First-principles data

When ordered ScAl$_{0.5}$Ga$_{0.5}$O$_{3}$ (Cm) is calculated with PBEsol, the average electron effective mass is 0.57 m0.
We ran r2SCAN on InScSi2O7 (C2) and found that its average electron effective mass is 0.55 m0.
When ordered AlP$_{0.5}$As$_{0.5}$ (P3m1) (+3.6% shear deformation between [0001] and [1$\bar{1}$00]) is calculated with GLLB-SC (remark: doubtful), the average electron effective mass is 0.37 m0.
When ordered Mg$_{0.4}$Zn$_{0.6}$O (Imm2) (uniaxially strained by -4.5% along [100]) is calculated with PBE, the average electron effective mass is 0.24 m0.
We ran PBEsol on TaAgO$_{3}$ (Pm$\bar{3}$m) ((001) in-plane biaxial strain of +4.5%) and found that its average electron effective mass is 0.32 m0.
We ran PBEsol on MgZnSe2 (R-3m) (+1% uniaxial strain along [0001]) (remark: doubtful: the gap is so narrow that the bands may be inverted) and found that its average electron effective mass is 0.21 m0.
We ran LDA on geikielite (MgTiO3) (R-3) (remark: doubtful) and found that its average electron effective mass is 3.44 m0.
We ran PBE+D3 on ordered In$_{0.2}$Al$_{0.8}$P$_{0.5}$Sb$_{0.5}$ (Cm) and found that its average electron effective mass is 0.38 m0.
We ran r2SCAN+rVV10 on YLa$_{3}$O$_{6}$ (Cm) and found that its average electron effective mass is 1.23 m0.
When In$_{5}$BN$_{6}$ (R3) is calculated with r2SCAN+rVV10, the average electron effective mass is 0.06 m0.
We ran LDA on TiSi$_{3}$O$_{8}$ (R$\bar{3}$m) and found that its average electron effective mass is 3.71 m0.
When ordered ZnTe$_{0.75}$S$_{0.25}$ (P$\bar{4}$3m) ((001) in-plane biaxial strain of -1.6%) is calculated with PBE+D3(BJ) (remark: doubtful), the average electron effective mass is 0.11 m0.
When Ge8SSe7 (Cm) (+1.6% biaxial strain in the (001) plane) is calculated with optB88-vdW, the average electron effective mass is 0.27 m0.
We ran PBE on ordered MgSn$_{0.5}$Si$_{0.5}$N$_{2}$ (I$\bar{4}$) (uniaxially strained by +0.8% along [001]) and found that its average electron effective mass is 0.25 m0.
We ran r2SCAN on PbGeSiO$_{6}$ (P2) and found that its average electron effective mass is 0.67 m0.
When ordered Cd$_{0.2}$Mg$_{0.8}$O (I$\bar{4}$m2) is calculated with PBEsol, the average electron effective mass is 0.34 m0.
We ran RPBE on a sheet of Ga2SeS (+1% biaxial strain in its plane) and found that its average electron effective mass is 0.19 m0.
We ran PBEsol on LaY5Al2O12 (Cm) and found that its average electron effective mass is 0.50 m0.
When AlLaO$_{3}$ (Imma) ((001) in-plane biaxial strain of +3.6%) is calculated with r2SCAN, the average electron effective mass is 0.68 m0.
When HfSiO4 (P-3m1) (at 1 GPa) is calculated with PBE, the average electron effective mass is 0.79 m0.
We ran PBEsol on Ti$_{2}$Sc$_{3}$N$_{3}$O$_{4}$ (I$\bar{4}$m2) and found that its average electron effective mass is 0.65 m0.
When ordered Mg$_{0.2}$Zn$_{0.8}$O (R3m) (under 20 GPa) is calculated with PBEsol, the average electron effective mass is 0.20 m0.
We ran LAK on ordered RuGe$_{0.75}$Si$_{0.25}$ (R3) (remark: doubtful: the gap is so narrow that the bands may be inverted) and found that its average electron effective mass is 1.54 m0.
We ran PBEsol on ordered Hf$_{0.75}$Zr$_{0.25}$O$_{2}$ (Pmm2) ((100) in-plane biaxial strain of +1.5%) (remark: doubtful) and found that its average electron effective mass is 1.15 m0.